We ran derived from r2SCAN and from diffusion Monte Carlo on cohesion (with LDA's fixed nodes) on orthorhombic MgB$_{12}$C$_{2}$ (space group No. 74) and found that its DMC cohesive energy density is 0.847 eV/Å³.
When rhombohedral CaAl$_{2}$O(BO$_{3}$)$_{2}$ (space group No. 167) is calculated with derived from r2SCAN and from diffusion Monte Carlo on cohesion (with LDA's fixed nodes), the DMC cohesive energy density is 0.496 eV/Å³.
We ran derived from r2SCAN and from diffusion Monte Carlo on cohesion (with LDA's fixed nodes) on orthorhombic Sc$_{2}$OSe$_{2}$ (space group No. 62) and found that its DMC cohesive energy density is 0.300 eV/Å³.